First-principles data

| Compound | System | Functional | Remark | ¹⁷O C_Q [MHz] | Asymmetry ηQ of the quadrupole coupling tensor |
|---|---|---|---|---|---|
| amorphous InGaZnO4 (cooled at 270 K/ps) | O atom (bonded to 1 In, 1 Ga and 1 Zn; 2.70 Å from the defect) at interstitial H (charge -1; as a hydroxyl; nearest metals Ga at 2.4 Å, In at 2.5 Å, Zn at 2.5 Å, In at 2.8 Å and In at 2.8 Å) | r²SCAN | such values missed their lab check; a learned potential made the glass; metals trap two of the electrons, and in HSE06 such forms are almost never as stable as charge +1; includes a lasting rearrangement of the glass | 4.27 | 0.40 |